First-principles data

| Compound | Symmetry | Case | Theory | Remark | Formation energy [eV/atom] | expt. |
|---|---|---|---|---|---|---|
| ZnPbBi2 | P4/mmm | - | hybrid DFT (HSE06) | doubtful: it includes the strain energy of another functional's geometry | 0.16 | - |
| ZnSiP2 | R3m | - | hybrid DFT (HSE06) | doubtful: it includes the strain energy of another functional's geometry | -0.23 | ZnSiP2 (I-42d): formation enthalpy -123.9 kJ/mol |
| SrMg2Sn2 | I4/mmm | - | DFT (r2SCAN) | - | -0.51 | - |
| TaTiRu2 | Pmma | periodic 1/1 multilayer | DFT-PBEsol | - | -0.23 | - |
| Zn2In2As2SeS | Pm | periodic 2/2 multilayer | SevenNet-0 (machine-learned potential) | - | -0.43 | - |
| Ir3Sn | Pm-3m | - | DFT-PBEsol | - | 0.05 | - |
| Au3GaTe2Se2 | Cm | periodic 2/2 multilayer | PET-OMat-S (machine-learned potential) | - | -0.15 | - |
| ZnSiO3 | R3c | - | PBEsol+D3 | doubtful: it includes the strain energy of another functional's geometry | -2.19 | ZnSiO3 (phase not stated): formation enthalpy -1260 kJ/mol (298 K) |
| Cs2SnGeCl2Br4 | Cm | periodic 1/1 multilayer | PBEsol+D3(BJ) | doubtful: it includes the strain energy of another functional's geometry | -1.48 | - |
| In2BrCl | P4/mmm | 1 + 1 superlattice | DFT (r2SCAN) | doubtful: it includes the strain energy of another functional's geometry | -0.83 | - |
| Sn2CdGeSeSTe2 | Pm | periodic 1/1 multilayer | rev-vdW-DF2 | - | -0.31 | - |
| antiperovskite Sr3SnO | Pm-3m | - | N12 | - | -1.40 | - |
| HfIr | P4/mmm | - | RPA@r²SCAN | - | -0.91 | HfIr (phase not stated): formation enthalpy -196.1 kJ/mol (crystal structure not reported) |
| AgAlO2 | P63/mmc | - | DFT (LDA) | doubtful: it includes the strain energy of another functional's geometry | -2.25 | - |
| Cu2AlGaO4 | P2/m | periodic 1/1 multilayer | TPSS | doubtful: it includes the strain energy of another functional's geometry | -1.73 | - |
| Th2CuAgAsPO2 | Pm | periodic 2/2 multilayer | hybrid DFT (HSE06) | doubtful: it includes the strain energy of another functional's geometry | -2.05 | - |